WC gives W2MoGa2 [P4/mbm] (remark: doubtful: it includes the strain energy of another functional's geometry) an E_form of 0.28 eV atom⁻¹.

r²SCAN+rVV10 predicts that tetragonal TiAgPtAl [No. 119] has a density of electronic states g(E) within roughly 0.2 eV on either side of the Fermi level of 0.386 states/eV per atom and a Fermi velocity averaged over the Fermi surface of 2.900 10⁵ m/s.